Calculated properties

Task: estimate the GFN1-xTB (tight binding) result for GeSi5N8 [Pm] (-0.8% biaxial strain in the (001) plane).
Answer: strain energy 1.502 meV/atom and half-trace of the in-plane stress tensor (compression negative) -2.614 GPa

Q: What does DFT-r2SCAN give for CsGeFI2 [#123]?
A: The stiffness matrix element C33 is 68.46 GPa, the stiffness matrix element C44 is 14.74 GPa, the Poisson's ratio (Voigt–Reuss–Hill average) is 0.270, the aggregate compressional wave velocity VP is 3.187 km s⁻¹, the isotropic aggregate VS is 1.790 km s⁻¹ and the Debye characteristic temperature from elastic data is 183.7 K.

Q: What does DFT-PBE give for Pt3Ni3Ge2Si [#6] (-1.5% (001) biaxial strain)?
A: The electronic density of states near the Fermi level (within about 0.2 eV) is 0.256 states/eV per atom.

Task: estimate the DFT-r2SCAN result for In2NAs [P-4m2].
Answer: cell volume per atom 21 Å^3/atom

Q: What does GLLB-SC give for GaAlO3 [#161] (+0.8% (0001) biaxial strain)?
A: The conduction-band effective mass is 0.37 mₑ.

Task: estimate the DFT-PBEsol result for YSc2AlN4 [#12] (remark: without LO-TO splitting).
Answer: highest Γ-point phonon frequency 656 1/cm

Q: What does PBE+D3 give for kesterite-type Cu2ZnSnS4?
A: The calculated energy gap is 0.2 eV.

Q: What does PET-MAD-S 1.6 (machine-learned potential) give for ZrP2S6 [#43] ((100) in-plane biaxial strain of +2.4%, no out-of-plane cell relaxation)?
A: The strain energy is 4.331 meV/atom and the half-trace of the in-plane stress tensor (compression negative) is 1.010 GPa.

Q: What does DFT-r2SCAN give for YMnSi [#129]?
A: The electronic density of states near the Fermi level (within about 0.2 eV) is 0.487 states/eV per atom, the spin polarisation of the electronic states near the Fermi level is -60.38 % and the maximum spin magnetic moment on a single atom is 2.424 Bohr magnetons.

Task: estimate the DFT-PBE result for LaTaO4 [#115] (cell parameters taken from YTaO4).
Answer: lowest ω_opt(Γ) (< 0 if imaginary) -183.1 1/cm

Task: estimate the DFT-PBEsol result for L12 Au3Li.
Answer: formation enthalpy -0.4 eV per atom

Task: estimate the DFT-PBEsol result for AlInN2 [#166].
Answer: calculated energy gap 1.4 eV
In experiments on Al0.5In0.5N (alloy, wurtzite, P63mc), the optical gap is 2.56 eV (film, sputtered on sapphire, degenerate n-type 10^20-10^21 cm-3, Burstein-Moss shifted).

Q: What does mBJ give for Sr2HfSnO6 [#12] (at 4 GPa)?
A: The conduction-band effective mass is 0.53 mₑ.

Task: estimate the DFT-PBE result for LaCo4Sb12 [#204].
Answer: cell volume per atom 23 Å^3/atom

Q: What does DFT (LDA) give for Fe2CoMn [#160] (cell parameters taken from Fe2CoPt)?
A: The electronic density of states near the Fermi level (within about 0.2 eV) is 1.564 states/eV per atom, the avg. Fermi velocity vF is 1.998 10⁵ m/s, the spin polarisation of the electronic states near the Fermi level is 2.92 % and the maximum spin magnetic moment on a single atom is 2.583 Bohr magnetons.

Q: What does DFT-r2SCAN give for Pb2CGe [R3m]?
A: The formation enthalpy is 1.0 eV per atom.

Q: What does PET-OMAD-S (machine-learned potential) give for Li3Zn [#225] (remark: without LO-TO splitting)?
A: The highest Γ-point phonon frequency is 369 1/cm.

Q: What does GFN1-xTB (tight binding) give for MoSSe [#186] (+2.4% (0001) biaxial strain) (remark: doubtful: it relaxed to a cell whose proportions differ from the given one's by over 8%)?
A: The strain energy is 11.12 meV/atom and the half-trace of the in-plane stress tensor (compression negative) is 3.762 GPa.

Task: estimate the PBE+D3(BJ) result for a free-standing 2D crystal of BiInSb2Te6 (remark: doubtful).
Answer: electron affinity (EA) 4.5 eV

Task: estimate the DFT-r2SCAN result for Pd2Cu2InSnBi2 [#156] (shear strain of +2.25% between the [1-100] and [0001] directions).
Answer: calculated energy gap 0.0 eV

Q: What does MACE-MPA-0 (machine-learned potential) give for BaPd2P2 [#123]?
A: The formation enthalpy is -0.8 eV per atom.

Q: What does DFT-r2SCAN give for a free-standing 2D crystal of Sb2Se3 (remark: doubtful)?
A: The harmonic mean of the directional hole effective masses is 0.572 mₑ.

Q: What does DFT-PBE give for B2NAs [#115] (cell parameters taken from B2NP)?
A: The mean NN distance is 1.727 Å and the ⟨dNN⟩ (As site, 4-fold coordination) is 1.937 Å.

Q: What does DFT-PBEsol give for Nb2Mo [Fmmm]?
A: The Poisson's ratio (Voigt–Reuss–Hill average) is 0.367, the aggregate compressional wave velocity VP is 5.599 km s⁻¹, the isotropic aggregate VS is 2.564 km s⁻¹ and the Debye characteristic temperature from elastic data is 336.7 K.